DFT results

GdYbAl2O6 (space group P-3m1), at 5 GPa | r²SCAN+rVV10 (remark: 4f moments left out) | net magnetic moment μ 0.7 μ_B/atom
L12-ordered NiPt$_3$, biaxial ε$_∥$ = +1%, (001) plane | PBE | net magnetic moment μ 0.0 μ_B/atom
AuFe$_2$Ga (space group P4/mmm) | revPBE | net magnetic moment μ 1.3 μ_B/atom
Fe3Co2Ni (space group P-3m1) | r2SCAN | net magnetic moment μ 2.2 μ_B/atom